Computed values

We ran GGA-PBEsol on SrTi7Ta8C16 [P-1, triclinic] and found that its V/N is 11 Å3/atom.
We ran r²SCAN on Ag24SeS7F8 [R3, rhombohedral] and found that its V/N is 18 Å3/atom.
When MgGe2Te4 [R-3m] (no spin) is calculated with r2SCAN+rVV10, the V/N is 27 Å3/atom.
We ran r2SCAN+rVV10 on Ba4P2O [Cmce, orthorhombic] and found that its V/N is 31 Å3/atom.
When βII-Li2CoSiO4 is calculated with r2SCAN+U, the V/N is 10 Å3/atom.
We ran HSE on LiSiB [F-43m] and found that its V/N is 10 Å3/atom.
We ran HSE on Sr7YBi16O48 [P-31m] and found that its V/N is 16 Å3/atom.
When Na12Co4(CO3)4(PO4)3(SO4) [Cm, monoclinic] is calculated with r2SCAN+U, the V/N is 12 Å3/atom.